an isolated pair of neutral Sr and Lu atoms, lowest electronic state found, positive if the Lu end is positive | scalar-relativistic r2SCAN | dipole moment at a separation of 0.8 Å -2.30 D | dipole moment at a separation of 0.9 Å -1.63 D | dipole moment at a separation of 1 Å -0.88 D | dipole moment at a separation of 1.1 Å -0.23 D | dipole moment at a separation of 1.2 Å -0.27 D | dipole moment at a separation of 1.3 Å -0.59 D
gaseous WF3, name: tungsten trifluoride | ωB97M-V without VV10//ωB97X-D3(BJ) (remark: a ground state's spin is unsure) | electric dipole moment 0.00 D
gaseous C2H8Br2Si2 (SMILES Br[SiH2]CC[SiH2]Br), from the crystal with space group Pbca, 4 formula units per primitive cell | rev-vdW-DF2 | electric dipole moment 0.00 D | harmonic wavenumber of the lowest-frequency vibrational mode 24 1/cm | Si-Br bond length (avg.) 2.245 Å | Si-C bond length (avg.) 1.876 Å
an isolated pair of neutral P and Ir atoms, lowest electronic state found, positive if the Ir end is positive | scalar-relativistic r2SCAN | dipole moment at a separation of 2 Å 0.09 D
an isolated pair of neutral Be and Y atoms, lowest electronic state found, positive if the Y end is positive | scalar-relativistic r2SCAN | dipole moment at a separation of 0.35 Å -0.22 D | dipole moment at a separation of 0.4 Å -0.26 D | dipole moment at a separation of 0.45 Å -0.19 D | dipole moment at a separation of 0.5 Å -0.09 D | dipole moment at a separation of 0.6 Å 0.11 D | dipole moment at a separation of 0.7 Å 0.49 D
gaseous MnMe2, name: dimethylmanganese | ωB97M-V without VV10//ωB97X-D3(BJ) | electric dipole moment 0.02 D
isolated system of one neutral arsenic atom and one neutral lanthanum atom, lowest electronic state found, positive when La carries the partial positive charge | scalar-relativistic r2SCAN | dipole moment at a separation of 1.3 Å 1.73 D | dipole moment at a separation of 1.4 Å 2.31 D | dipole moment at a separation of 1.5 Å 3.08 D | dipole moment at a separation of 1.6 Å 3.54 D | dipole moment at a separation of 1.8 Å 3.52 D | dipole moment at a separation of 2 Å 5.51 D
gaseous SbI3 | PBE0-D3(BJ) | molecular dipole moment 1.47 D | energy of the highest occupied molecular orbital -7.50 eV | calculated HOMO/LUMO gap, ΔE_H-L 4.80 eV | vibrational zero-point energy 4.7 kJ mol⁻¹ | S°(298 K) 388 J/(mol K) | harmonic wavenumber of the strongest infrared band 199 1/cm
gaseous Hf(OSi(OSiH3)3)(CH3)2Cp | ωB97X-D3(BJ) | electric dipole moment 1.99 D
gaseous ZrF4(NH2Me) | PBE0-D3(BJ) | molecular dipole moment 5.44 D | energy of the highest occupied molecular orbital -9.41 eV | calculated HOMO/LUMO gap, ΔE_H-L 8.68 eV | vibrational zero-point energy 198.7 kJ mol⁻¹ | S°(298 K) 420 J/(mol K) | harmonic wavenumber of the strongest infrared band 647 1/cm
gaseous RhH(CO)2 | ωB97X-D3(BJ) | electric dipole moment 1.56 D
gaseous CoCp(CO)(thf), thf: tetrahydrofuran | PBE0-D3(BJ) (remark: a ground state's spin is unsure) | molecular dipole moment 5.33 D | energy of the highest occupied molecular orbital -5.02 eV | calculated HOMO/LUMO gap, ΔE_H-L 4.40 eV | vibrational zero-point energy 551.3 kJ mol⁻¹ | S°(298 K) 510 J/(mol K) | harmonic wavenumber of the strongest infrared band 2078 1/cm
gaseous Fe(CO)3(PH3), name: tricarbonyl(phosphine)iron | ωB97M-V without VV10//ωB97X-D3(BJ) (remark: a ground state's spin is unsure) | electric dipole moment 4.54 D
gaseous B(iPr)Cl2 | PBE0-D3(BJ) | molecular dipole moment 1.52 D | energy of the highest occupied molecular orbital -8.62 eV | calculated HOMO/LUMO gap, ΔE_H-L 7.35 eV | vibrational zero-point energy 263.8 kJ mol⁻¹ | S°(298 K) 372 J/(mol K) | harmonic wavenumber of the strongest infrared band 916 1/cm
isolated system of one neutral antimony atom and one neutral thallium atom, lowest electronic state found, positive when Tl carries the partial positive charge | scalar-relativistic r2SCAN | dipole moment at a separation of 0.4 Å -2.66 D | dipole moment at a separation of 0.45 Å -0.01 D | dipole moment at a separation of 0.5 Å 2.77 D | dipole moment at a separation of 0.6 Å -0.52 D | dipole moment at a separation of 0.7 Å -0.86 D | dipole moment at a separation of 0.8 Å -0.13 D
gaseous CrCp2 | PBE0-D3(BJ) (remark: a ground state's spin is unsure) | molecular dipole moment 0.00 D | energy of the highest occupied molecular orbital -4.32 eV | calculated HOMO/LUMO gap, ΔE_H-L 3.59 eV | vibrational zero-point energy 440.5 kJ mol⁻¹ | S°(298 K) 405 J/(mol K) | harmonic wavenumber of the strongest infrared band 786 1/cm
gaseous TaCl2(OMe), name: dichloro(methoxo)tantalum | ωB97M-V without VV10//ωB97X-D3(BJ) (remark: spin-contaminated) | electric dipole moment 3.47 D
isolated system of one neutral zinc atom and one neutral lanthanum atom, lowest electronic state found, positive when La carries the partial positive charge | scalar-relativistic r2SCAN | dipole moment at a separation of 0.7 Å 2.19 D | dipole moment at a separation of 0.8 Å 1.96 D | dipole moment at a separation of 0.9 Å 2.85 D | dipole moment at a separation of 1 Å 3.95 D | dipole moment at a separation of 1.1 Å 4.93 D | dipole moment at a separation of 1.2 Å 5.68 D
gaseous MoO2(SiH2Br)Br | ωB97X-D3(BJ) (remark: a species has a lower, rearranged form) | electric dipole moment 1.56 D
isolated system of one neutral zinc atom and one neutral hafnium atom, lowest electronic state found, positive when Hf carries the partial positive charge | scalar-relativistic r2SCAN | dipole moment at a separation of 0.35 Å -1.31 D | dipole moment at a separation of 0.4 Å 2.47 D | dipole moment at a separation of 0.45 Å 1.79 D | dipole moment at a separation of 0.5 Å 1.50 D | dipole moment at a separation of 0.6 Å 3.60 D | dipole moment at a separation of 0.7 Å 4.46 D
an isolated pair of neutral Mn and Xe atoms, lowest electronic state found, positive if the Xe end is positive | scalar-relativistic r2SCAN | dipole moment at a separation of 0.3 Å 0.62 D | dipole moment at a separation of 0.35 Å 0.51 D | dipole moment at a separation of 0.4 Å 1.15 D | dipole moment at a separation of 0.45 Å -2.15 D | dipole moment at a separation of 0.5 Å -2.35 D | dipole moment at a separation of 0.6 Å -3.07 D
gaseous AsHCl2 | PBE0-D3(BJ) | molecular dipole moment 1.92 D | energy of the highest occupied molecular orbital -8.11 eV | calculated HOMO/LUMO gap, ΔE_H-L 6.33 eV | vibrational zero-point energy 27.8 kJ mol⁻¹ | S°(298 K) 304 J/(mol K) | harmonic wavenumber of the strongest infrared band 397 1/cm
gaseous Hf(Si(OSiH3)3)(CH3)2Cp | ωB97X-D3(BJ) | electric dipole moment 2.99 D
gaseous Zr(OtBu), name: (tert-butoxo)zirconium | ωB97M-V without VV10//ωB97X-D3(BJ) | electric dipole moment 1.55 D
gaseous GaH3(OMe2) | PBE0-D3(BJ) | molecular dipole moment 3.95 D | energy of the highest occupied molecular orbital -7.64 eV | calculated HOMO/LUMO gap, ΔE_H-L 7.26 eV | vibrational zero-point energy 269.0 kJ mol⁻¹ | S°(298 K) 353 J/(mol K) | harmonic wavenumber of the strongest infrared band 755 1/cm
gaseous BiH2(OH) | PBE0-D3(BJ) | molecular dipole moment 1.77 D | energy of the highest occupied molecular orbital -7.94 eV | calculated HOMO/LUMO gap, ΔE_H-L 6.62 eV | vibrational zero-point energy 66.4 kJ mol⁻¹ | S°(298 K) 285 J/(mol K) | harmonic wavenumber of the strongest infrared band 1789 1/cm
gaseous Ga2(C7H17N2)2Cl2H2 (C7H17N2 has SMILES CN(C)CC(C)(C)C[NH-]), from the crystal with space group P21/c, 2 formula units per primitive cell | rev-vdW-DF2 | electric dipole moment 0.00 D | Ga-Cl bond length (avg.) 2.250 Å | Ga-N bond length (avg.) 2.166 Å
an isolated pair of neutral O and Tl atoms, lowest electronic state found, positive if the Tl end is positive | scalar-relativistic r2SCAN | dipole moment at a separation of 1.8 Å 3.44 D
gaseous LaCl3(thf), thf: tetrahydrofuran | PBE0-D3(BJ) | molecular dipole moment 6.13 D | energy of the highest occupied molecular orbital -8.34 eV | calculated HOMO/LUMO gap, ΔE_H-L 7.25 eV | vibrational zero-point energy 318.7 kJ mol⁻¹ | S°(298 K) 498 J/(mol K) | harmonic wavenumber of the strongest infrared band 308 1/cm
isolated system of one neutral neon atom and one neutral strontium atom, lowest electronic state found, positive when Sr carries the partial positive charge | scalar-relativistic r2SCAN | dipole moment at a separation of 0.5 Å 3.37 D | dipole moment at a separation of 0.6 Å 2.10 D | dipole moment at a separation of 0.7 Å 1.04 D | dipole moment at a separation of 0.8 Å 1.15 D | dipole moment at a separation of 0.9 Å 0.42 D | dipole moment at a separation of 1 Å -0.14 D
gaseous Ga(iPr)3 | PBE0-D3(BJ) | molecular dipole moment 0.34 D | energy of the highest occupied molecular orbital -6.44 eV | calculated HOMO/LUMO gap, ΔE_H-L 5.68 eV | vibrational zero-point energy 730.8 kJ mol⁻¹ | S°(298 K) 516 J/(mol K) | harmonic wavenumber of the strongest infrared band 3010 1/cm
isolated system of one neutral beryllium atom and one neutral rhenium atom, lowest electronic state found, positive when Re carries the partial positive charge | scalar-relativistic r2SCAN | dipole moment at a separation of 1 Å 2.58 D | dipole moment at a separation of 1.1 Å -0.52 D | dipole moment at a separation of 1.2 Å 0.38 D | dipole moment at a separation of 1.3 Å 0.82 D | dipole moment at a separation of 1.4 Å 0.82 D | dipole moment at a separation of 1.5 Å 0.60 D